Simulation summary

HSE06 predicts that the diamond-cubic Si Σ3 (22-1)/(001)[1-10] ATGB (remark: from thin grains and few k-points, so it can be tenths of an eV off; the two grains' band edges are offset, which narrows the gap) has a theoretical E_gap of 0.77 eV, a highest occupied level relative to the bulk valence band maximum of 0.24 eV and a lowest empty level relative to the bulk CBM of -0.09 eV.

r2SCAN gives In2O3 (cubic, Ia-3) with a substitutional Hf content of 9.5×10²⁰/cm³ (3.12% of In lattice sites) (periodic array of neutral dopants, site beside 6 O, at the undoped r2SCAN lattice, site symmetry 2, no spin-orbit coupling) (remark: not checked against measurements; another form is close in energy, and other methods may prefer it) a ratio of free-electron concentration to dopant concentration of 1.